compound, symmetry, system, theory, result, observed
MoGeSi, I4mm, "Re substituting for Mo, 1 in 9", DFT-PBEsol, cell parameter a 3.242 angstrom; lattice constant c 8.014 angstrom; avg. dopant–NN distance (10 neighbors) 2.656 angstrom; lattice volume change on a per-atom basis -0.188 %, -
rhombohedral ordered Sn0.125Si0.875, "R3, No. 146", -, DFT-PBE, cell parameter a 9.731 angstrom; lattice constant c 5.826 angstrom, -
cuprostibite (Cu2Sb), -, "substitutional Ni impurity at the Cu site (9-fold site), 1 of 16 replaced", DFT-PBEsol, cell parameter a 3.925 angstrom; lattice constant c 6.072 angstrom; avg. dopant–NN distance (9 neighbors) 2.631 angstrom; lattice volume change on a per-atom basis -0.863 %, -
SnC, P3m1, "N substituting for C (site 1 of 5), 6.67% N", DFT-PBE, cell parameter a 3.601 angstrom; lattice constant c 14.71 angstrom; avg. dopant–NN distance (4 neighbors) 2.228 angstrom; lattice volume change on a per-atom basis 0.480 %, -
rhombohedral WNbS4, "R3m, No. 160", "substitutional Ta impurity at the Nb site, 1 of 4 replaced", PBE+D3(BJ), cell parameter a 3.228 angstrom; lattice constant c 35.48 angstrom; avg. dopant–NN distance (6 neighbors) 2.446 angstrom; lattice volume change on a per-atom basis 0.157 %, -
rocksalt TiN, "Fm-3m, No. 225", -, DFT-PBE, cell parameter a 4.249 angstrom; density ρ 5.356 g/cm³; mean distance to the closest neighbouring atom 2.125 angstrom; minimum distance between any two atoms 2.125 angstrom, "a = 4.225 Å (NaCl type (B1)), density = 5.4 g/cm³ (face-centred cubic, 298 K)"
Ti3V2Si3, P63/mcm, "Mo substituting for V, 1 in 8", DFT (LDA), cell parameter a 7.236 angstrom; lattice constant c 4.872 angstrom; avg. dopant–NN distance (8 neighbors) 2.536 angstrom; lattice volume change on a per-atom basis 0.795 %, -
BaPd2As2, P4/mmm, "Sb substituting for As, 8.33% Sb", DFT-r2SCAN, cell parameter a 4.389 angstrom; lattice constant c 5.859 angstrom; avg. dopant–NN distance (6 neighbors) 2.766 angstrom; lattice volume change on a per-atom basis 1.407 %, -